Computed values

interface of Si1−xGex (x = 0.1875) with Si1−xGex (x = 0.03125), strained to Si (001)
functional: HSE06 + spin-orbit coupling
electron barrier from the first layer into the second: -0.0470 eV
hole barrier from the first layer into the second: 0.164 eV
computed first layer's gap: 0.980 eV
computed second layer's gap: 1.10 eV

interface of In0.4375Ga0.5625As0.375Sb0.625 with InxAl1−xAs (x = 0.1875), strained to In0.625Al0.375As (001)
functional: HSE06 + spin-orbit coupling
electron barrier from the first layer into the second: 0.393 eV
hole barrier from the first layer into the second: 0.962 eV
computed first layer's gap: 0.328 eV
computed second layer's gap: 1.68 eV

interface of GaAs1−xSbx (x = 0.875) with AlAs1−xSbx (x = 0.75), strained to In0.25Al0.75Sb (001)
functional: HSE06 + spin-orbit coupling
electron barrier from the first layer into the second: 0.524 eV
hole barrier from the first layer into the second: 0.510 eV
computed first layer's gap: 0.0926 eV
computed second layer's gap: 1.13 eV

interface of GaAs1−xPx (x = 0.1875) with In0.1875Al0.8125As0.0625P0.9375, strained to GaAs (001)
functional: HSE06 + spin-orbit coupling
electron barrier from the first layer into the second: -0.241 eV
hole barrier from the first layer into the second: 0.765 eV
computed first layer's gap: 1.46 eV
computed second layer's gap: 1.98 eV

interface of ZnxCd1−xTe (x = 0.3125) with MgTe, strained to Zn0.375Cd0.625Te (001)
functional: HSE06 + spin-orbit coupling
electron barrier from the first layer into the second: 0.877 eV
hole barrier from the first layer into the second: 0.740 eV
computed first layer's gap: 1.40 eV
computed second layer's gap: 3.02 eV

interface of Si with Ge1−xSnx (x = 0.0625), strained to Si0.835Ge0.165 (001)
functional: HSE06 + spin-orbit coupling
electron barrier from the first layer into the second: 0.454 eV
hole barrier from the first layer into the second: -1.11 eV
computed first layer's gap: 1.02 eV
computed second layer's gap: 0.361 eV

In0.3125Ga0.6875As/In0.25Al0.75As on In0.25Ga0.75As(001)
functional: HSE06 + spin-orbit coupling
electron barrier from the first layer into the second: 0.704 eV
hole barrier from the first layer into the second: 0.419 eV
computed first layer's gap: 0.809 eV
computed second layer's gap: 1.93 eV

interface of β-(InxGa1−x)2O3 (x = 0.125) with β-(AlxIn1−x)2O3 (x = 0.75), strained to β-Ga2O3 (010)
functional: a dielectric-dependent hybrid + spin-orbit coupling
electron barrier from the first layer into the second: 1.07 eV
computed first layer's gap: 4.85 eV
computed second layer's gap: 6.08 eV

interface of AlxGa1−xN (x = 0.3125) with AlN, strained to AlN (0001)
functional: HSE06 + spin-orbit coupling
electron barrier from the first layer into the second: 1.06 eV
computed first layer's gap: 3.97 eV
computed second layer's gap: 5.64 eV

GaAs0.4375Sb0.5625/AlAs0.9375Sb0.0625 on In0.125Al0.875As(001)
functional: HSE06 + spin-orbit coupling
electron barrier from the first layer into the second: -0.0777 eV
hole barrier from the first layer into the second: 1.12 eV
computed first layer's gap: 0.786 eV
computed second layer's gap: 1.83 eV

NaSbO3/PbTiO3 on LaAl0.5Ga0.5O3(001)
functional: a dielectric-dependent hybrid + spin-orbit coupling
remark: this method failed a lab check: barrier for electrons
electron barrier from the first layer into the second: 0.781 eV

interface of HgxMg1−xS (x = 0.1875) with MgS, strained to Zn0.625Cd0.375Se (001)
functional: HSE06 + spin-orbit coupling
electron barrier from the first layer into the second: 0.834 eV
hole barrier from the first layer into the second: 0.402 eV
computed first layer's gap: 3.10 eV
computed second layer's gap: 4.33 eV